Computed values

## copper [Fm-3m], randomly distributed substitutional Br on Cu sites, 2.9 defects per 100 lattice sites, static lattice, directionally averaged
PBEsol + Kubo-Greenwood results
residual electrical resistivity: 21.9 uOhm cm
residual resistivity per unit defect concentration: 7.6 μΩ cm per % of sites

## rhodium metal [Fm-3m], randomly distributed substitutional Ge on Rh sites, 5.8 defects per 100 lattice sites, static lattice, directionally averaged
r2SCAN + Kubo-Greenwood on PBEsol geometries results
residual electrical resistivity: 21.0 uOhm cm
residual resistivity per unit defect concentration: 3.6 μΩ cm per % of sites